Sr2RuO4 (space group Pbam) | a learned potential, on slabs that it relaxed and DFT didn't | ⟨γ⟩_Wulff (MLIP-relaxed slabs, not DFT-relaxed): 0.99 J m-2 | Wulff area fraction of the main facet family from slabs relaxed with a machine-learning potential but not with DFT: 52 % | flatness of the equilibrium crystal shape from slabs relaxed with a machine-learning potential rather than DFT: 1.01 | elongation of the Wulff construction from slabs optimized with a machine learning interatomic potential but not with DFT: 1.75 | Wulff particle sphericity Ψ (surface slabs relaxed by a machine-learning force field, not DFT): 0.88
Gd3Ga5O12 garnet | a learned potential, on slabs that it relaxed and DFT didn't | ⟨γ⟩_Wulff (MLIP-relaxed slabs, not DFT-relaxed): 1.85 J m-2 | Wulff area fraction of the main facet family from slabs relaxed with a machine-learning potential but not with DFT: 72 % | flatness of the equilibrium crystal shape from slabs relaxed with a machine-learning potential rather than DFT: 1 | elongation of the Wulff construction from slabs optimized with a machine learning interatomic potential but not with DFT: 1 | Wulff particle sphericity Ψ (surface slabs relaxed by a machine-learning force field, not DFT): 0.96
Pd33Se4 (space group Amm2, no. 38) | a learned potential, on slabs that it relaxed and DFT didn't | ⟨γ⟩_Wulff (MLIP-relaxed slabs, not DFT-relaxed): 0.95 J m-2 | Wulff area fraction of the main facet family from slabs relaxed with a machine-learning potential but not with DFT: 61 % | flatness of the equilibrium crystal shape from slabs relaxed with a machine-learning potential rather than DFT: 3.38 | elongation of the Wulff construction from slabs optimized with a machine learning interatomic potential but not with DFT: 1 | Wulff particle sphericity Ψ (surface slabs relaxed by a machine-learning force field, not DFT): 0.73
RbTi10Nb5Tl2PbSn4 (space group C2/m, no. 12) | a learned potential, on slabs that it relaxed and DFT didn't | ⟨γ⟩_Wulff (MLIP-relaxed slabs, not DFT-relaxed): 0.38 J m-2 | Wulff area fraction of the main facet family from slabs relaxed with a machine-learning potential but not with DFT: 83 % | flatness of the equilibrium crystal shape from slabs relaxed with a machine-learning potential rather than DFT: 8.66 | elongation of the Wulff construction from slabs optimized with a machine learning interatomic potential but not with DFT: 1.02 | Wulff particle sphericity Ψ (surface slabs relaxed by a machine-learning force field, not DFT): 0.47
KPt2ZnGa2 (space group P4/nmm, no. 129) | a learned potential, on slabs that it relaxed and DFT didn't | ⟨γ⟩_Wulff (MLIP-relaxed slabs, not DFT-relaxed): 0.41 J m-2 | Wulff area fraction of the main facet family from slabs relaxed with a machine-learning potential but not with DFT: 70 % | flatness of the equilibrium crystal shape from slabs relaxed with a machine-learning potential rather than DFT: 4.37 | elongation of the Wulff construction from slabs optimized with a machine learning interatomic potential but not with DFT: 1 | Wulff particle sphericity Ψ (surface slabs relaxed by a machine-learning force field, not DFT): 0.65
MgIn2SnSb4 (space group I-42m, no. 121) | a learned potential, on slabs that it relaxed and DFT didn't | ⟨γ⟩_Wulff (MLIP-relaxed slabs, not DFT-relaxed): 0.64 J m-2 | Wulff area fraction of the main facet family from slabs relaxed with a machine-learning potential but not with DFT: 49 % | flatness of the equilibrium crystal shape from slabs relaxed with a machine-learning potential rather than DFT: 1.02 | elongation of the Wulff construction from slabs optimized with a machine learning interatomic potential but not with DFT: 1 | Wulff particle sphericity Ψ (surface slabs relaxed by a machine-learning force field, not DFT): 0.94
Pr2TeSe2 (space group Pnma, no. 62) | a learned potential, on slabs that it relaxed and DFT didn't | ⟨γ⟩_Wulff (MLIP-relaxed slabs, not DFT-relaxed): 0.78 J m-2 | Wulff area fraction of the main facet family from slabs relaxed with a machine-learning potential but not with DFT: 23 % | flatness of the equilibrium crystal shape from slabs relaxed with a machine-learning potential rather than DFT: 1.03 | elongation of the Wulff construction from slabs optimized with a machine learning interatomic potential but not with DFT: 1.01 | Wulff particle sphericity Ψ (surface slabs relaxed by a machine-learning force field, not DFT): 0.94
stannite copper cadmium tin selenide | a learned potential, on slabs that it relaxed and DFT didn't | ⟨γ⟩_Wulff (MLIP-relaxed slabs, not DFT-relaxed): 0.54 J m-2 | Wulff area fraction of the main facet family from slabs relaxed with a machine-learning potential but not with DFT: 34 % | flatness of the equilibrium crystal shape from slabs relaxed with a machine-learning potential rather than DFT: 1.6 | elongation of the Wulff construction from slabs optimized with a machine learning interatomic potential but not with DFT: 1 | Wulff particle sphericity Ψ (surface slabs relaxed by a machine-learning force field, not DFT): 0.91
BaCu2CdO4 (space group I-42m, no. 121), face: (0 0 1) | a learned potential, on slabs that it relaxed and DFT didn't | ⟨γ⟩_Wulff (MLIP-relaxed slabs, not DFT-relaxed): 0.94 J m-2 | Wulff area fraction of the main facet family from slabs relaxed with a machine-learning potential but not with DFT: 50 % | flatness of the equilibrium crystal shape from slabs relaxed with a machine-learning potential rather than DFT: 1.16 | elongation of the Wulff construction from slabs optimized with a machine learning interatomic potential but not with DFT: 1 | Wulff particle sphericity Ψ (surface slabs relaxed by a machine-learning force field, not DFT): 0.95 | {001} contribution to the surface area of the equilibrium crystal shape (ECS), from slabs optimized with an ML potential rather than DFT: 0.00 %
BaLa2Fe2O7 (space group I4/mmm, no. 139) | a learned potential, on slabs that it relaxed and DFT didn't | ⟨γ⟩_Wulff (MLIP-relaxed slabs, not DFT-relaxed): 1.32 J m-2 | Wulff area fraction of the main facet family from slabs relaxed with a machine-learning potential but not with DFT: 25 % | flatness of the equilibrium crystal shape from slabs relaxed with a machine-learning potential rather than DFT: 1.06 | elongation of the Wulff construction from slabs optimized with a machine learning interatomic potential but not with DFT: 1 | Wulff particle sphericity Ψ (surface slabs relaxed by a machine-learning force field, not DFT): 0.94
Sr10V6O25 (space group P-6) | a learned potential, on slabs that it relaxed and DFT didn't | ⟨γ⟩_Wulff (MLIP-relaxed slabs, not DFT-relaxed): 0.83 J m-2 | Wulff area fraction of the main facet family from slabs relaxed with a machine-learning potential but not with DFT: 42 % | flatness of the equilibrium crystal shape from slabs relaxed with a machine-learning potential rather than DFT: 1 | elongation of the Wulff construction from slabs optimized with a machine learning interatomic potential but not with DFT: 1.02 | Wulff particle sphericity Ψ (surface slabs relaxed by a machine-learning force field, not DFT): 0.96
Sr3Ag5 (space group R-3m) | a learned potential, on slabs that it relaxed and DFT didn't | ⟨γ⟩_Wulff (MLIP-relaxed slabs, not DFT-relaxed): 0.54 J m-2 | Wulff area fraction of the main facet family from slabs relaxed with a machine-learning potential but not with DFT: 50 % | flatness of the equilibrium crystal shape from slabs relaxed with a machine-learning potential rather than DFT: 2.28 | elongation of the Wulff construction from slabs optimized with a machine learning interatomic potential but not with DFT: 1 | Wulff particle sphericity Ψ (surface slabs relaxed by a machine-learning force field, not DFT): 0.83
tribarium silicate (space group I4/mcm, no. 140) | a learned potential, on slabs that it relaxed and DFT didn't | ⟨γ⟩_Wulff (MLIP-relaxed slabs, not DFT-relaxed): 0.94 J m-2 | Wulff area fraction of the main facet family from slabs relaxed with a machine-learning potential but not with DFT: 49 % | flatness of the equilibrium crystal shape from slabs relaxed with a machine-learning potential rather than DFT: 1 | elongation of the Wulff construction from slabs optimized with a machine learning interatomic potential but not with DFT: 1.08 | Wulff particle sphericity Ψ (surface slabs relaxed by a machine-learning force field, not DFT): 0.94
AuAl3P2Te2 (space group P-4m2), face: (0 0 1) | a learned potential, on slabs that it relaxed and DFT didn't | ⟨γ⟩_Wulff (MLIP-relaxed slabs, not DFT-relaxed): 0.48 J m-2 | Wulff area fraction of the main facet family from slabs relaxed with a machine-learning potential but not with DFT: 54 % | flatness of the equilibrium crystal shape from slabs relaxed with a machine-learning potential rather than DFT: 2.43 | elongation of the Wulff construction from slabs optimized with a machine learning interatomic potential but not with DFT: 1 | Wulff particle sphericity Ψ (surface slabs relaxed by a machine-learning force field, not DFT): 0.77 | {001} contribution to the surface area of the equilibrium crystal shape (ECS), from slabs optimized with an ML potential rather than DFT: 54 %
Sn2As (space group R-3m, no. 166) | a learned potential, on slabs that it relaxed and DFT didn't | ⟨γ⟩_Wulff (MLIP-relaxed slabs, not DFT-relaxed): 0.56 J m-2 | Wulff area fraction of the main facet family from slabs relaxed with a machine-learning potential but not with DFT: 28 % | flatness of the equilibrium crystal shape from slabs relaxed with a machine-learning potential rather than DFT: 1.02 | elongation of the Wulff construction from slabs optimized with a machine learning interatomic potential but not with DFT: 1 | Wulff particle sphericity Ψ (surface slabs relaxed by a machine-learning force field, not DFT): 0.96
BiAs3O9 (space group P-3m1, no. 164), face: (0 0 1) | a learned potential, on slabs that it relaxed and DFT didn't | ⟨γ⟩_Wulff (MLIP-relaxed slabs, not DFT-relaxed): 0.63 J m-2 | Wulff area fraction of the main facet family from slabs relaxed with a machine-learning potential but not with DFT: 42 % | flatness of the equilibrium crystal shape from slabs relaxed with a machine-learning potential rather than DFT: 1.47 | elongation of the Wulff construction from slabs optimized with a machine learning interatomic potential but not with DFT: 1 | Wulff particle sphericity Ψ (surface slabs relaxed by a machine-learning force field, not DFT): 0.91 | {001} contribution to the surface area of the equilibrium crystal shape (ECS), from slabs optimized with an ML potential rather than DFT: 4 %
Ba4Ti2O7(O2) (space group P4/nmm, no. 129) | a learned potential, on slabs that it relaxed and DFT didn't | ⟨γ⟩_Wulff (MLIP-relaxed slabs, not DFT-relaxed): 0.70 J m-2 | Wulff area fraction of the main facet family from slabs relaxed with a machine-learning potential but not with DFT: 54 % | flatness of the equilibrium crystal shape from slabs relaxed with a machine-learning potential rather than DFT: 2.17 | elongation of the Wulff construction from slabs optimized with a machine learning interatomic potential but not with DFT: 1 | Wulff particle sphericity Ψ (surface slabs relaxed by a machine-learning force field, not DFT): 0.79
Tl3Ga3SiSe8 (space group P-42c, no. 112) | a learned potential, on slabs that it relaxed and DFT didn't | ⟨γ⟩_Wulff (MLIP-relaxed slabs, not DFT-relaxed): 0.35 J m-2 | Wulff area fraction of the main facet family from slabs relaxed with a machine-learning potential but not with DFT: 51 % | flatness of the equilibrium crystal shape from slabs relaxed with a machine-learning potential rather than DFT: 1 | elongation of the Wulff construction from slabs optimized with a machine learning interatomic potential but not with DFT: 2.38 | Wulff particle sphericity Ψ (surface slabs relaxed by a machine-learning force field, not DFT): 0.84
Mn8Si3Sb3 (space group Fmm2, no. 42) | a learned potential, on slabs that it relaxed and DFT didn't | ⟨γ⟩_Wulff (MLIP-relaxed slabs, not DFT-relaxed): 1.20 J m-2 | Wulff area fraction of the main facet family from slabs relaxed with a machine-learning potential but not with DFT: 18 % | flatness of the equilibrium crystal shape from slabs relaxed with a machine-learning potential rather than DFT: 1.12 | elongation of the Wulff construction from slabs optimized with a machine learning interatomic potential but not with DFT: 1.01 | Wulff particle sphericity Ψ (surface slabs relaxed by a machine-learning force field, not DFT): 0.96
Sn5Se9 (space group R-3m, no. 166) | a learned potential, on slabs that it relaxed and DFT didn't | ⟨γ⟩_Wulff (MLIP-relaxed slabs, not DFT-relaxed): 0.27 J m-2 | Wulff area fraction of the main facet family from slabs relaxed with a machine-learning potential but not with DFT: 44 % | flatness of the equilibrium crystal shape from slabs relaxed with a machine-learning potential rather than DFT: 2.02 | elongation of the Wulff construction from slabs optimized with a machine learning interatomic potential but not with DFT: 1 | Wulff particle sphericity Ψ (surface slabs relaxed by a machine-learning force field, not DFT): 0.83
Sc2Fe2I (space group P6_3/mmc, no. 194), face: (0 0 1) | a learned potential, on slabs that it relaxed and DFT didn't | ⟨γ⟩_Wulff (MLIP-relaxed slabs, not DFT-relaxed): 0.81 J m-2 | Wulff area fraction of the main facet family from slabs relaxed with a machine-learning potential but not with DFT: 58 % | flatness of the equilibrium crystal shape from slabs relaxed with a machine-learning potential rather than DFT: 2.92 | elongation of the Wulff construction from slabs optimized with a machine learning interatomic potential but not with DFT: 1 | Wulff particle sphericity Ψ (surface slabs relaxed by a machine-learning force field, not DFT): 0.77 | {001} contribution to the surface area of the equilibrium crystal shape (ECS), from slabs optimized with an ML potential rather than DFT: 58 %
scandium oxyfluoride (space group P4_2/m, no. 84) | a learned potential, on slabs that it relaxed and DFT didn't | ⟨γ⟩_Wulff (MLIP-relaxed slabs, not DFT-relaxed): 0.83 J m-2 | Wulff area fraction of the main facet family from slabs relaxed with a machine-learning potential but not with DFT: 58 % | flatness of the equilibrium crystal shape from slabs relaxed with a machine-learning potential rather than DFT: 1 | elongation of the Wulff construction from slabs optimized with a machine learning interatomic potential but not with DFT: 2.13 | Wulff particle sphericity Ψ (surface slabs relaxed by a machine-learning force field, not DFT): 0.83
NaMn4B4 (space group P4_2/n, no. 86) | a learned potential, on slabs that it relaxed and DFT didn't | ⟨γ⟩_Wulff (MLIP-relaxed slabs, not DFT-relaxed): 2.00 J m-2 | Wulff area fraction of the main facet family from slabs relaxed with a machine-learning potential but not with DFT: 28 % | flatness of the equilibrium crystal shape from slabs relaxed with a machine-learning potential rather than DFT: 1 | elongation of the Wulff construction from slabs optimized with a machine learning interatomic potential but not with DFT: 1.42 | Wulff particle sphericity Ψ (surface slabs relaxed by a machine-learning force field, not DFT): 0.94
Rb3LaIrO6 (space group R-3c) | a learned potential, on slabs that it relaxed and DFT didn't | ⟨γ⟩_Wulff (MLIP-relaxed slabs, not DFT-relaxed): 0.51 J m-2 | Wulff area fraction of the main facet family from slabs relaxed with a machine-learning potential but not with DFT: 71 % | flatness of the equilibrium crystal shape from slabs relaxed with a machine-learning potential rather than DFT: 1 | elongation of the Wulff construction from slabs optimized with a machine learning interatomic potential but not with DFT: 2.5 | Wulff particle sphericity Ψ (surface slabs relaxed by a machine-learning force field, not DFT): 0.84